* CdCl2 (space group P-3m1): PBE+D3(BJ) (remark: doubtful) lattice constant c 5.844 Å
* Cd₂ZnSeTe₂ (space group P3m1, no. 156), +1.6% (10-10) biaxial strain: DFT-PBEsol lattice constant c 21.98 Å, density 5.659 g/cm³, mean distance to the nearest neighbour 2.656 Å, shortest distance from Cd to its first shell of neighbours 2.645 Å, longest distance from Cd to its first shell of neighbours 2.835 Å, strain normal to the (10-10) plane -1.628 %
* ordered PbHf₀.₅Ti₀.₅O₃ (space group Amm2, no. 38): DFT-PBE (remark: doubtful) lattice constant c 5.983 Å, mean distance from the Hf site to its 6 nearest neighbours 2.093 Å
* Sr₂TiRuO₆ (space group I4/m, no. 87), +1% (100) biaxial strain: DFT-PBE lattice constant c 7.963 Å, density 5.630 g/cm³, mean distance to the nearest neighbour 2.127 Å, shortest distance from Sr to its first shell of neighbours 2.748 Å, longest distance from Sr to its first shell of neighbours 2.858 Å, strain normal to the (100) plane -0.761 %
* Ga3NO3 (space group P63/m), +1.2% biaxial strain in the (10-10) plane: DFT-PBEsol lattice constant c 3.147 Å, density 4.869 g/cm³, mean distance to the nearest neighbour 1.859 Å, shortest distance from Ga to its first shell of neighbours 1.831 Å, longest distance from Ga to its first shell of neighbours 1.902 Å, strain normal to the (10-10) plane -1.249 %
* Sn2GeSi5 (space group R3m), +1% biaxial strain in the (100) plane: DFT-PBEsol lattice constant c 80.51 Å, density 3.891 g/cm³, mean distance to the nearest neighbour 2.432 Å, shortest distance from Sn to its first shell of neighbours 2.537 Å, longest distance from Sn to its first shell of neighbours 2.666 Å, strain normal to the (100) plane -0.603 %
* HfSiC₂ (space group P3m1, no. 156): DFT-PBEsol (remark: doubtful) lattice constant c 10.95 Å
* WSeS (space group P-6m2, no. 187), -2.25% strain applied along the [11-20] axis: PBE+D3(BJ) lattice constant c 25.02 Å, density 8.908 g/cm³, mean distance to the nearest neighbour 2.451 Å, shortest distance from S to its first shell of neighbours 2.401 Å, longest distance from S to its first shell of neighbours 2.426 Å, mean transverse strain 0.363 %
* ordered Cd₀.₅Zn₀.₅S (space group P6₃mc, no. 186), -1% (10-10) biaxial strain: DFT-PBEsol lattice constant c 12.93 Å, density 4.625 g/cm³, mean distance to the nearest neighbour 2.363 Å, shortest distance from S to its first shell of neighbours 2.304 Å, longest distance from S to its first shell of neighbours 2.500 Å, strain normal to the (10-10) plane 1.033 %
* hcp Fe (space group P63/mmc), -3% uniaxial strain along [11-20]: DFT-PBE (remark: doubtful) lattice constant c 3.907 Å, density 9.277 g/cm³, mean distance to the nearest neighbour 2.384 Å, shortest distance from Fe to its first shell of neighbours 2.384 Å, longest distance from Fe to its first shell of neighbours 2.455 Å, mean transverse strain 0.688 %; vs expt.: unstrained Fe (cubic): density = 7.86 g/cm³ (293 K)
* tetragonal perovskite SrRuO₃ (space group I4/mcm, no. 140), +1.5% strain applied along the [100] axis: DFT-PBEsol lattice constant c 7.882 Å, density 6.575 g/cm³, mean distance to the nearest neighbour 2.086 Å, shortest distance from O to its first shell of neighbours 1.971 Å, longest distance from O to its first shell of neighbours 1.981 Å, mean transverse strain -0.475 %; vs expt.: unstrained SrRuO3 (orthorhombic, Pnma): density = 6.484 g/cm³
* WO₃ (space group P4/nmm, no. 129), -1% (100) biaxial strain: DFT-PBEsol lattice constant c 3.875 Å, density 6.983 g/cm³, mean distance to the nearest neighbour 1.837 Å, shortest distance from O to its first shell of neighbours 1.776 Å, longest distance from O to its first shell of neighbours 1.898 Å, strain normal to the (100) plane 0.903 %; vs expt.: unstrained WO3 (P21/c): density = 7.16 g/cm³ (specific gravity); unstrained WO3 (α (tetragonal), P4/nmm): a = 5.25, c = 3.915 Å (phase stable 720 to 900 C)